Within MACE-MPA-0 (machine-learned potential), a neutral missing Mo atom (v_{Mo}) (next to 2 Mo and 6 Nb) in Mo3Nb2 [#166] (35-atom cell, Nb-rich growth conditions) is found to have a formation energy of 2.9 eV.
A neutral missing vanadium atom (Va_{V}) in V2NbC2 [#166] (pure-element reservoirs, 35-atom supercell) was studied in WC (remark: doubtful: it includes the strain energy of another functional's geometry), where its formation energy equals 4.2 eV.
A neutral missing O atom (Va_{O}) in VTiO3 [#161] (pure-element reservoirs, 40-atom supercell) was studied in r2SCAN meta-GGA (remark: doubtful), where its formation energy equals 6.2 eV.
Within HSE06 hybrid DFT, the neutral Cl self-interstitial (Cl_{i}) in LiRbCl2 [#129] (pure-element reservoirs, 32-atom supercell) (remark: doubtful: it includes the strain energy of another functional's geometry) is found to have a formation energy of 1.4 eV.
A neutral missing Nb atom (v_{Nb}) in Nb2YBa3O9 [#164] (pure-element reservoirs, 30-atom supercell) was studied in MACE-MPA-0 (machine-learned potential), where its formation energy equals 10.5 eV.
A neutral missing O atom (v_{O}) (6-fold site) in FeTlNa2O4 [#10] (pure-element reservoirs, 32-atom supercell) was studied in GGA-PBEsol, where its formation energy equals 2.0 eV.
Within MACE-MPA-0 (machine-learned potential), a neutral missing Te atom (v_{Te}) in Cs2TeI4 [#139] (pure-element reservoirs, 28-atom supercell) is found to have a formation energy of 1.1 eV.
Within r2SCAN+rVV10, a neutral missing Cr atom (v_{Cr}) in CrN2 [#187] (36-atom cell, N-rich growth conditions) is found to have a formation energy of 5.3 eV.